With r2SCAN+rVV10, we obtain for a hydroxylated tetragonal SrTiO3(001) surface with SrO termination in reconstructed form, carrying OH that bridge two Sr and lattice OH, after 0.8 OH per nm² were exchanged for Br (A = 1.21 nm² per surface cell) (remark: from a provisional projection) a mean Br-Sr ICOHP (added Br bonded to 2 Sr) of -0.91 eV and a mean Br-Sr bond order ICOBI (added Br bonded to 2 Sr) of 0.15.